Simulation summary

At the PET-OMat-S (machine-learned potential) level, GaInAlN3 (P3m1) shows a V/N of 10 Å³/atom.

At the PBE level, CdHg4Te5 (R3m) shows a V/N of 37 Å³/atom.